First-principles data

When the reaction O-H* + PH2(tBu) → O-PH(tBu)* + H2 (PH2(tBu) = (tert-butyl)phosphine) on SiOCH model surface of methylated a-SiO2 (2.8 Si-CH3/nm², 1.4 OH/nm²) (1.45 nm² cell, gas at 10 Pa) is calculated with transition-state theory on HSE06-D3(BJ)//r²SCAN+rVV10 (remark: r2SCAN+rVV10 missed its lab check on sticking probabilities; one patch of a glass that a learned potential made; the slab may have a lower form; with estimated vibrations), the Arrhenius activation energy of the reaction from the adsorbed state (250 °C) is 2.92 eV, the log10 of the rate constant of the reaction from the adsorbed state in s⁻¹ (250 °C) is -16.9, the log10 of the reverse rate constant in s⁻¹ (250 °C) is -10.7 and the log10 of the reaction probability per collision (250 °C) is -27.3.
When amorphous SiOCN with 11% H and one added Li atom (charge 0, mean over cells) is calculated with PBEsol on r²SCAN geometries (remark: not checked against measurements; the glass is a bond-switching model; charge or spin leaves the guest in some cells), the barrier to migrate 10 Å from its lowest site is 1.31 eV.
We ran ωB97M-V//ωB97X-D3(BJ) on the reaction W(CO)2(PH3)(g) → W(CO)(PH3)(g) + CO(g) (remark: not checked against measurements) and found that its bond dissociation energy at 0 K is 2.53 eV.
We ran r²SCAN+rVV10 on TiCl4 adsorbate on a clean TiO2(001) substrate (anatase phase) (coverage 0.78 per nm², reacted: split into TiCl2 (on O) and 2 × Cl (on Ti), 2 Ti-Cl bonds opened) (remark: not checked against measurements; the real surface's reconstruction is left out; other products may be lower) and found that its reactive adsorption energy from the gas (negative if exothermic) is -3.98 eV.
When an isolated pair of neutral In and Te atoms (lowest electronic state found) is calculated with scalar-relativistic r²SCAN, the highest occupied orbital energy (2.4 Å apart) is -5.74 eV.
We ran r²SCAN on r²SCAN+rVV10 geometries on the reaction B-C + H2 → B-H + H-C of one molecule with one B-C bond in amorphous SiBCN with 8% H (modelled as Si28B24N54C8H10) (at one 1.64 Å bond picked for a low transition state, with the attacked B bonded to 1 N and 2 C, and the leaving C to 2 B and 2 Si at angles of 91°, 117° and 121° to the bond) (remark: barely checked against measurements; the glass is a bond-switching model; other bonds change too; this glass's gap and easiest reactions may be those of defects; probably about 0.2 eV too low, to judge by coupled cluster on molecules) and found that its transition-state energy (relative to the free gas and the empty glass) is 0.71 eV and its activation barrier (from the molecule's lowest state beside the bond) is 0.77 eV.
When the neon–iridium neutral-atom pair in isolation (lowest electronic state found, relative to the separate atoms) is calculated with scalar-relativistic PBE0 (remark: not checked against measurements; lacks spin-orbit coupling, which matters here), the interaction energy (0.9 Å apart) is 133.0 eV, the interaction energy (1 Å apart) is 83.62 eV, the interaction energy (1.1 Å apart) is 52.39 eV, the interaction energy (1.2 Å apart) is 32.68 eV, the interaction energy (1.3 Å apart) is 20.43 eV and the interaction energy (1.4 Å apart) is 12.94 eV.
We ran r²SCAN on Ag5Pb2O6 (space group P-31m) (r2SCAN structure) and found that its product ρλ of resistivity and mean free path (constant mean free path, along a) is 41.9 ×10⁻¹⁶ Ω m², its product ρλ of resistivity and mean free path (constant mean free path, along c) is 80.0 ×10⁻¹⁶ Ω m² and its product ρλ of resistivity and mean free path (constant mean free path, from the conductivity's mean over directions) is 49.8 ×10⁻¹⁶ Ω m².
We ran PBEsol + Boltzmann transport on Ca2Pd3Ge (space group R-3m) (remark: the same calculation in r2SCAN missed its lab check) and found that its phonon-limited resistivity at 373 K (along a) is 22.7 μΩ cm, its phonon-limited resistivity at 373 K (along c) is 10.1 μΩ cm and its phonon-limited resistivity at 373 K (averaged over directions) is 16.0 μΩ cm.
We ran HSE on the polar Pca2₁ phase of HfO2 with 3.12 cat.% Si (stress-free, one quasi-random Hf31SiO64 cell) (remark: not checked against measurements) and found that its Hill bulk modulus is 194 GPa and its Hill shear modulus is 104 GPa.
We ran rev-vdW-DF2 on the reaction 2 NiCp(NO)(g) + 2 SiHCl3(g) + H2(g) → Ni2Si(s) + SiCl4(g) + 2 CpH(g) + 2 NO(g) + 2 HCl(g) (remark: this method missed its lab check, putting depositions too far uphill) and found that its electronic reaction energy is 1.91 eV, its reaction free energy with each gas at 1 bar (200 °C) is 0.46 eV, its reaction free energy with each gas at 1 bar (300 °C) is 0.16 eV and its reaction free energy with each gas at 1 bar (400 °C) is -0.13 eV.
When the reaction [C2H5O]* + HfCp(NMe2)3 → NMe2* + [C2H5O]Hf(C5H5)(NMe2)2 (HfCp(NMe2)3 = (cyclopentadienyl)tris(dimethylamido)hafnium) at a full inhibitor layer of ethanol (bound by EtOH + OH* → C2H5O* + H2O; 5.9 per nm²) on amorphous HfO2 with 6.7 OH per nm² (1.19 nm² cell) is calculated with HSE06-D3(BJ)//r²SCAN+rVV10 (remark: not checked against measurements; a higher saddle may lie on the way; from a constrained structure, not a true saddle; one patch of a glass that a learned potential made; the constraint may raise the top), the transition-state energy (relative to the separated reactants) is 2.55 eV and the activation barrier (from the adsorbed state) is 3.40 eV.
We ran r²SCAN+rVV10 on ZrCp(NMe2)3 adsorbed on β-Si3N4(0001) with 6.0 F and 6.0 NH per nm² (coverage 0.67 per nm², intact) and found that its deformation energy of the surface is 0.01 eV, its deformation energy of the adsorbate is 0.03 eV, its interaction energy of the deformed adsorbate and surface is -0.76 eV and its nonlocal dispersion term of the adsorption energy is -0.60 eV.
When an isolated pair of neutral Ar and Sb atoms (lowest electronic state found, spin-unrestricted) is calculated with scalar-relativistic r²SCAN, the net number of unpaired spins (2 Å apart) is 1, the net number of unpaired spins (2.2 Å apart) is 1, the net number of unpaired spins (2.4 Å apart) is 1, the net number of unpaired spins (2.6 Å apart) is 3, the net number of unpaired spins (2.8 Å apart) is 3 and the net number of unpaired spins (3 Å apart) is 3.
We ran r²SCAN ΔSCF on r²SCAN+rVV10 geometries on a C atom (in C3H9AlN; bonded to 3 H and N; one of 3 alike) of reacted AlH3(NMe3) (split into C3H11AlN (on O and Ru) and H (on Ru)) on Ru(0001), with a quarter layer of O in hcp hollows (2×2) (coverage 0.99 per nm²) (remark: not checked against measurements; other products may be lower; the hole is probably overscreened in this small cell) and found that its core-level C 1s binding-energy shift (relative to C bonded to 3 H and N in gaseous AlH3(NMe3), after adding the adsorbate-free surface's work function) is 0.34 eV and its final-state (screening) part of the C 1s shift (relative to C bonded to 3 H and N in gaseous AlH3(NMe3), after adding the adsorbate-free surface's work function) is -1.28 eV.
When one iron atom on an unsupported, defect-free monolayer of 1T-PtSe2 (where it lands) is calculated with r²SCAN+rVV10 (remark: the spin state depends on the k-mesh), the Hirshfeld moment of Fe is 3.26 μB and the net spin moment is 4 μB.